compound & space group & functional & M_tot (monolayer) [μB per formula unit] & monolayer thickness excluding van der Waals radii [Å] & relaxation strain of the exfoliated layer [%] & repeat distance per layer in the bulk [Å] & nearest atom-pair distance across the interlayer gap [Å] \\
\hline
MnSe2 & No. 166 & r2SCAN+rVV10 & 3 & 2.80 & -0.2 & 5.93 & 3.74 \\